DFT results

Bi3O4I (space group P4/mmm, tetragonal) | DD-RSH-CAM | calculated smallest direct gap 2.843 eV
NaBa2O6Br (space group Fm-3m, cubic) | rSCAN | calculated smallest direct gap 1.422 eV
GeP4S7 (space group P-3m1, trigonal) | HSEsol | calculated smallest direct gap 0.542 eV
Sn2HfSe5S (space group Cm, monoclinic) | rev-vdW-DF2 (remark: doubtful: the gap is so narrow that the bands may be crossed or inverted) | calculated smallest direct gap 0.525 eV